Calculated properties

crystal; symmetry; system; functional; remark; result
the gas-phase dissociation Mo(C2Me2)(CO)5⁻ (in loosely held pieces) → Mo(C2Me2)(CO)4⁻ + CO; -; C2Me2: 2-butyne; ωB97M-V//ωB97X-D3(BJ); not checked against measurements; fragmentation energy at 0 K 0.89 eV
bare zinc-blende ZnS(110); -; Cl atom (bonded to Si, and to Zn of the surface) of intact adsorbed SiMe3Cl, coverage 0.82 per nm²; r2SCAN ΔSCF on r2SCAN+rVV10 geometries; its lab check passed, but had no case like this; BE(Cl 2p3/2) relative to E_vac of the surface prior to adsorption (single-line experimental calibration) 205.26 eV
V2N; P-31m; Na migration by the vacancy mechanism, on V's site, paired with a vacancy of V, rich limits set by the pure elements or spontaneous vacancies, ignoring other compounds; r2SCAN; "this method missed its lab check; diffusion in real samples may be far faster"; "V-rich activation energy for diffusion via equilibrium vacancies 5.10 eV; N-rich activation energy for diffusion via equilibrium vacancies 3.45 eV"
B-Nb₂O₅; C2/c; B_{O}, on the 8f site with 2 Nb neighbours at a mean 1.94 Å; HSE06; "a lower state may be missing; an unsure finite-size correction"; "zero-phonon line for hole capture in charge state +4 3.26 eV; reorganisation energy λ for hole capture by a centre of charge +4 0.96 eV; ⟨ħω⟩ (h⁺ capture, initial q = +4) 93 meV; Huang–Rhys factor S (lower bound, hole capture, q = +4) 10.3; classical barrier for nonradiative hole capture in charge state +4 1.39 eV; emission peak energy for radiative hole capture in charge state +4 2.30 eV"